Calculated properties

DFT-r2SCAN run on Al2LiLu in Fm-3m, cubic finished: average volume per atom = 19 Å^3/atom